DFT results

Sr2SiS4 (P2_1), temperature: 300 by r²SCAN+rVV10 → κL along c at room temperature (r2SCAN-BTE) 0.66 W/mK
SnPb2SrTe4 (R-3m), temperature: 300 by r²SCAN+rVV10 → κL along c at room temperature (r2SCAN-BTE) 0.81 W/mK
ZnCd4Te5 (I-4), temperature: 300 by DFT-r2SCAN → κL along c at room temperature (r2SCAN-BTE) 4.24 W/mK
GaCuSeS (Cc), temperature: 300 by DFT-r2SCAN → κL along c at room temperature (r2SCAN-BTE) 8.22 W/mK
ZnBeS2 (I-42d), temperature: 300, grain: 250 by DFT-r2SCAN → κL along c at room temperature (r2SCAN-BTE) 21.01 W/mK
Ca2Ge3O8 (C2/m), temperature: 300 by DFT-r2SCAN → κL along c at room temperature (r2SCAN-BTE) 9.92 W/mK
ZnMg4Se5 (I-4), temperature: 300 by r²SCAN+rVV10 → κL along c at room temperature (r2SCAN-BTE) 13.58 W/mK
chalcopyrite ZnSnAs2 (I-42d), temperature: 300 by DFT-r2SCAN → κL along c at room temperature (r2SCAN-BTE) 18.13 W/mK [experimental value: thermal conductivity = 15 W/(m K) (chalcopyrite, 300 K)]
HgZn3Te4 (I-42m), temperature: 300 by r²SCAN+rVV10 → κL along c at room temperature (r2SCAN-BTE) 2.54 W/mK
CdCu2SiS4 (I-42m), temperature: 300 by DFT-r2SCAN → κL along c at room temperature (r2SCAN-BTE) 3.45 W/mK
ZnCu2GeTeS3 (Cm) by DFT-r2SCAN → κL along c at room temperature (r2SCAN-BTE) 6.60 W/mK
CdMgSe2 (Pna2_1), temperature: 300 by DFT-r2SCAN → κL along c at room temperature (r2SCAN-BTE) 5.27 W/mK
BeCdSe2 (I-42d), temperature: 300 by DFT-r2SCAN → κL along c at room temperature (r2SCAN-BTE) 6.28 W/mK, r2SCAN isotope effect P = (κ_pure − κ_nat)/κ_nat on the lattice thermal conductivity at room temperature 2.8 %
Zn4Se3S (P-43m), temperature: 300 by r²SCAN+rVV10 → κL along c at room temperature (r2SCAN-BTE) 17.80 W/mK
ZnBe3Se4 (I-42m), temperature: 300 by DFT-r2SCAN → κL along c at room temperature (r2SCAN-BTE) 25.26 W/mK
chalcopyrite copper gallium ditelluride (I-42d), temperature: 300 by DFT-r2SCAN → κL along c at room temperature (r2SCAN-BTE) 11.81 W/mK [experimental value: thermal conductivity = 6.4 W/(m K) (chalcopyrite)]
CdHfO3 (R-3), temperature: 300 by DFT-r2SCAN → κL along c at room temperature (r2SCAN-BTE) 5.81 W/mK
ZnBeO2 (Pna21), temperature: 300 by DFT-r2SCAN → κL along c at room temperature (r2SCAN-BTE) 24.23 W/mK
BeCdTe2 (I-42d), temperature: 300 by DFT-r2SCAN → κL along c at room temperature (r2SCAN-BTE) 5.86 W/mK, r2SCAN isotope effect P = (κ_pure − κ_nat)/κ_nat on the lattice thermal conductivity at room temperature 2.69 %
Ga2GeO5 (P-1), temperature: 300 by DFT-r2SCAN → κL along c at room temperature (r2SCAN-BTE) 10.58 W/mK
HfLiON (I4_1md), temperature: 300, grain: 20 by DFT-r2SCAN → κL along c at room temperature (r2SCAN-BTE) 9.48 W/mK
Y2O2Te (C2/c), temperature: 300 by DFT-r2SCAN → κL along c at room temperature (r2SCAN-BTE) 6.24 W/mK, r2SCAN isotope effect P = (κ_pure − κ_nat)/κ_nat on the lattice thermal conductivity at room temperature 0.85 %
BeZnTe2 (I-42d), temperature: 300 by DFT-r2SCAN → κL along c at room temperature (r2SCAN-BTE) 15.05 W/mK
DyNaO2 (I4_1/amd), temperature: 300 by DFT-r2SCAN → κL along c at room temperature (r2SCAN-BTE) 5.79 W/mK
Al2BeS4 (I-4), temperature: 300 by DFT-r2SCAN → κL along c at room temperature (r2SCAN-BTE) 26.67 W/mK
MoLuO4 (P-1), temperature: 300 by DFT-r2SCAN → κL along c at room temperature (r2SCAN-BTE) 6.12 W/mK
ScSbS3 (Pnma), temperature: 300 by r²SCAN+rVV10 → κL along c at room temperature (r2SCAN-BTE) 1.17 W/mK
Al2GaN3 (Cm), temperature: 300, grain: 100 by DFT-r2SCAN → κL along c at room temperature (r2SCAN-BTE) 116.33 W/mK
ZnCu2GeTe2S2 (P1), temperature: 300 by r²SCAN+rVV10 → κL along c at room temperature (r2SCAN-BTE) 6.69 W/mK
Cd3MgSe4 (P-43m), temperature: 300 by r²SCAN+rVV10 → κL along c at room temperature (r2SCAN-BTE) 4.76 W/mK
cadmium(II) telluride (CdTe) (R3m), temperature: 300 by DFT-r2SCAN → κL along c at room temperature (r2SCAN-BTE) 4.49 W/mK [experimental value: CdTe (F-43m): thermal conductivity = 0.06 W/(cm K), or 6 W/(m K) (300 K)]
BiAl2Sb (I-42d), temperature: 300, grain: 50 by r²SCAN+rVV10 → κL along c at room temperature (r2SCAN-BTE) 16.94 W/mK